Task: estimate the r²SCAN+rVV10 result for Ba5CaTe6 [C2/m].
Answer: B0 33 GPa